Calculated properties

We ran r2SCAN+rVV10 on B1-phase AlN with Ga occupying 8.33% and La occupying 8.33% of cation sites (zero stress, one Al₄₀Ga₄La₄N₄₈ special quasirandom structure (SQS)) (remark: not checked against measurements) and found that its lattice constant a is 4.210 Å.
We ran r2SCAN+rVV10 on Nd-doped polar orthorhombic ZrO₂ (Pca2₁) with Nd on 6.25% of cation sites and charge-compensating vacancies on 1.56% of O sites ((001) thin film under 0% biaxial strain, one quasirandom Zr₃₀Nd₂O₆₃ supercell) (remark: not checked against measurements) and found that its lattice constant a is 5.295 Å, its lattice constant b is 5.083 Å and its lattice constant c is 5.122 Å.